Computed values

According to DFT (r2SCAN), ScYO$_2$Te (space group P2$_1$/m) has a pressure coefficient of the highest-frequency mode of 3.7 cm-1/GPa, a mode gamma of the highest-energy phonon of 0.60, a lowest Grüneisen parameter among modes from 50 cm-1 upward of 0.6 and a bulk modulus (K) of 89 GPa.
At the r2SCAN+rVV10 level, Ag2InAlTe4 (space group I-4) shows a pressure coefficient of the highest-frequency mode of 8.6 cm-1/GPa, a mode gamma of the highest-energy phonon of 1.33, a lowest Grüneisen parameter among modes from 50 cm-1 upward of -0.8 and a bulk modulus (K) of 47 GPa.
According to r2SCAN+rVV10, MnSeS (space group R3m) has a pressure coefficient of the highest-frequency mode of 4.3 cm-1/GPa, a mode gamma of the highest-energy phonon of 0.35, a lowest Grüneisen parameter among modes from 50 cm-1 upward of 0.28 and a bulk modulus (K) of 30 GPa.
At the DFT (r2SCAN) level, TiCr$_2$S$_4$ (space group C2/m) shows a pressure coefficient of the highest-frequency mode of 3.0 cm-1/GPa, a mode gamma of the highest-energy phonon of 0.66, a lowest Grüneisen parameter among modes from 50 cm-1 upward of 0.04 and a bulk modulus (K) of 78 GPa.
According to DFT (r2SCAN), Ga4SnO8 (space group C2/m) has a pressure coefficient of the highest-frequency mode of 5.4 cm-1/GPa, a mode gamma of the highest-energy phonon of 1.09, a lowest Grüneisen parameter among modes from 50 cm-1 upward of -0.81 and a bulk modulus (K) of 157 GPa.
At the DFT (r2SCAN) level, Sc$_3$CSb (space group Pm-3m) shows a pressure coefficient of the highest-frequency mode of 8.0 cm-1/GPa, a mode gamma of the highest-energy phonon of 1.68, a lowest Grüneisen parameter among modes from 50 cm-1 upward of 0.79 and a bulk modulus (K) of 106 GPa.
At the r2SCAN+rVV10 level, Zn$_2$CaSb$_2$ (space group P-3m1) shows a pressure coefficient of the highest-frequency mode of 5.2 cm-1/GPa, a mode gamma of the highest-energy phonon of 1.41, a lowest Grüneisen parameter among modes from 50 cm-1 upward of 1.4 and a bulk modulus (K) of 52 GPa.
According to DFT (r2SCAN), ZrHf$_3$O$_8$ (space group P1) has a pressure coefficient of the highest-frequency mode of 3.2 cm-1/GPa, a mode gamma of the highest-energy phonon of 0.95, a lowest Grüneisen parameter among modes from 50 cm-1 upward of 0.79 and a bulk modulus (K) of 218 GPa.
According to DFT (r2SCAN), Sr2Mg(BO3)2 (space group C2/m) has a pressure coefficient of the highest-frequency mode of 5.3 cm-1/GPa, a mode gamma of the highest-energy phonon of 0.42, a lowest Grüneisen parameter among modes from 50 cm-1 upward of -0.11 and a bulk modulus (K) of 102 GPa.
According to DFT (r2SCAN), hexagonal BaAl2O4 (space group P63) has a pressure coefficient of the highest-frequency mode of 5.8 cm-1/GPa, a mode gamma of the highest-energy phonon of 0.58, a lowest Grüneisen parameter among modes from 50 cm-1 upward of -0.06 and a bulk modulus (K) of 92 GPa.
At the DFT (r2SCAN) level, Al$_3$GaAs$_4$ (space group P-43m) shows a pressure coefficient of the highest-frequency mode of 5.2 cm-1/GPa, a mode gamma of the highest-energy phonon of 1.03, a lowest Grüneisen parameter among modes from 50 cm-1 upward of -1.2 and a bulk modulus (K) of 75 GPa.
At the DFT (r2SCAN) level, AlCuAu$_2$ (space group Fm-3m) shows a pressure coefficient of the highest-frequency mode of 4.0 cm-1/GPa, a mode gamma of the highest-energy phonon of 2.79, a lowest Grüneisen parameter among modes from 50 cm-1 upward of 2.79 and a bulk modulus (K) of 154 GPa.
According to DFT (r2SCAN), Ni$_6$La$_6$P$_{17}$ (space group I-43m) has a pressure coefficient of the highest-frequency mode of 4.2 cm-1/GPa, a mode gamma of the highest-energy phonon of 1.05, a lowest Grüneisen parameter among modes from 50 cm-1 upward of 0.4 and a bulk modulus (K) of 106 GPa.
According to r2SCAN+rVV10, In$_4$CdP$_4$S (space group R3m) has a pressure coefficient of the highest-frequency mode of 5.7 cm-1/GPa, a mode gamma of the highest-energy phonon of 1.17, a lowest Grüneisen parameter among modes from 50 cm-1 upward of -1.5 and a bulk modulus (K) of 69 GPa.
According to DFT (r2SCAN), IrYBa$_2$O$_6$ (space group Fm-3m) has a pressure coefficient of the highest-frequency mode of 7.6 cm-1/GPa, a mode gamma of the highest-energy phonon of 1.48, a lowest Grüneisen parameter among modes from 50 cm-1 upward of -1.8 and a bulk modulus (K) of 152 GPa.
At the DFT (r2SCAN) level, B$_2$AsP (space group I-42d) shows a pressure coefficient of the highest-frequency mode of 6.3 cm-1/GPa, a mode gamma of the highest-energy phonon of 1.23, a lowest Grüneisen parameter among modes from 50 cm-1 upward of 0.21 and a bulk modulus (K) of 155 GPa.
According to r2SCAN+rVV10, NbS2Cl2 (space group C2/m) has a pressure coefficient of the highest-frequency mode of 2.2 cm-1/GPa, a mode gamma of the highest-energy phonon of 0.09, a lowest Grüneisen parameter among modes from 50 cm-1 upward of 0.08 and a bulk modulus (K) of 24 GPa.
According to DFT (r2SCAN), Ga$_2$PdY (space group Cmcm) has a pressure coefficient of the highest-frequency mode of 3.5 cm-1/GPa, a mode gamma of the highest-energy phonon of 1.66, a lowest Grüneisen parameter among modes from 50 cm-1 upward of 1.5 and a bulk modulus (K) of 106 GPa.
According to DFT (r2SCAN), GaAl4P5 (space group Imm2) has a pressure coefficient of the highest-frequency mode of 6.0 cm-1/GPa, a mode gamma of the highest-energy phonon of 1.19, a lowest Grüneisen parameter among modes from 50 cm-1 upward of -1.1 and a bulk modulus (K) of 90 GPa.
At the DFT (r2SCAN) level, SnNiY (space group Pnma) shows a pressure coefficient of the highest-frequency mode of 4.0 cm-1/GPa, a mode gamma of the highest-energy phonon of 1.79, a lowest Grüneisen parameter among modes from 50 cm-1 upward of 0.7 and a bulk modulus (K) of 96 GPa.
At the r2SCAN+rVV10 level, MnCu$_2$SiTe$_4$ (space group I-42m) shows a pressure coefficient of the highest-frequency mode of 6.7 cm-1/GPa, a mode gamma of the highest-energy phonon of 1.08, a lowest Grüneisen parameter among modes from 50 cm-1 upward of -0.3 and a bulk modulus (K) of 57 GPa.
According to DFT (r2SCAN), Al$_7$Ag$_2$Y$_3$ (space group R-3m) has a pressure coefficient of the highest-frequency mode of 7.8 cm-1/GPa, a mode gamma of the highest-energy phonon of 1.74, a lowest Grüneisen parameter among modes from 50 cm-1 upward of 1.02 and a bulk modulus (K) of 92 GPa.
According to r2SCAN+rVV10, 2H-MoS$_2$ has a pressure coefficient of the highest-frequency mode of 3.8 cm-1/GPa, a mode gamma of the highest-energy phonon of 0.28, a lowest Grüneisen parameter among modes from 50 cm-1 upward of 0.13 and a bulk modulus (K) of 35 GPa. In experiments on it, the bulk modulus is 53.4 GPa.
According to DFT (r2SCAN), WGe2 (space group Pnma) has a pressure coefficient of the highest-frequency mode of 2.5 cm-1/GPa, a mode gamma of the highest-energy phonon of 1.60, a lowest Grüneisen parameter among modes from 50 cm-1 upward of 0.8 and a bulk modulus (K) of 183 GPa.
According to r2SCAN+rVV10, Zn$_4$CdTe$_4$S (space group Imm2) has a pressure coefficient of the highest-frequency mode of 8.9 cm-1/GPa, a mode gamma of the highest-energy phonon of 1.58, a lowest Grüneisen parameter among modes from 50 cm-1 upward of -1.4 and a bulk modulus (K) of 54 GPa.
According to DFT (r2SCAN), β-TiAl$_2$O$_5$ has a pressure coefficient of the highest-frequency mode of 5.0 cm-1/GPa, a mode gamma of the highest-energy phonon of 1.13, a lowest Grüneisen parameter among modes from 50 cm-1 upward of -1.48 and a bulk modulus (K) of 200 GPa.
According to r2SCAN+U, V$_2$MnCs$_2$O$_6$Br$_2$ (space group Cmm2) has a pressure coefficient of the highest-frequency mode of -1.9 cm-1/GPa, a mode gamma of the highest-energy phonon of -0.03 and a bulk modulus (K) of 18 GPa.
At the DFT (r2SCAN) level, SrSi$_7$N$_{10}$ (space group Pc) shows a pressure coefficient of the highest-frequency mode of 6.6 cm-1/GPa, a mode gamma of the highest-energy phonon of 0.90, a lowest Grüneisen parameter among modes from 50 cm-1 upward of -1.5 and a bulk modulus (K) of 164 GPa.
According to DFT (r2SCAN), AlZn$_2$CuSe$_4$ (space group I-42m) has a pressure coefficient of the highest-frequency mode of 6.5 cm-1/GPa, a mode gamma of the highest-energy phonon of 1.27, a lowest Grüneisen parameter among modes from 50 cm-1 upward of -1.0 and a bulk modulus (K) of 68 GPa.
At the DFT (r2SCAN) level, Ba2ScSbO6 (space group Fm-3m) shows a pressure coefficient of the highest-frequency mode of 7.4 cm-1/GPa, a mode gamma of the highest-energy phonon of 1.52, a lowest Grüneisen parameter among modes from 50 cm-1 upward of 0.7 and a bulk modulus (K) of 154 GPa.
At the DFT (r2SCAN) level, Cu$_2$Te$_2$O$_5$Cl$_2$ (space group P-4) shows a pressure coefficient of the highest-frequency mode of -0.1 cm-1/GPa, a mode gamma of the highest-energy phonon of 0.00, a lowest Grüneisen parameter among modes from 50 cm-1 upward of -0.28 and a bulk modulus (K) of 25 GPa.
According to DFT (r2SCAN), Al$_3$AgAs$_2$Se$_2$ (space group P-4m2) has a pressure coefficient of the highest-frequency mode of 5.5 cm-1/GPa, a mode gamma of the highest-energy phonon of 0.91, a lowest Grüneisen parameter among modes from 50 cm-1 upward of -0.8 and a bulk modulus (K) of 66 GPa.